Simulation summary

Crystal  Symmetry  System  measured  Functional  Remark  Result
cubic indium(III) phosphide  F4̄3m, No. 216  -3% axial strain in the [001] direction  unstrained InP (cubic (-43m), F-43m): band gap 1.35 eV  DFT (PBE)  -  calculated direct band gap 0.367 eV
AlB2-type MgB2  P6/mmm  -2.4% biaxial strain in the (11-20) plane, other dimensions held  -  PET-OMat-S (machine-learned potential)  without LO-TO splitting  top zone-centre optical mode 713 1/cm
LaAuGe  P6₃mc, No. 186  -  -  r2SCAN+SOC  doubtful  average DOS within approximately ±0.2 eV of the Fermi level 0.222 states/eV per atom
tetragonal diplatinum silicide  -  at 6 GPa  -  RPBE  without LO-TO splitting  top zone-centre optical mode 337 1/cm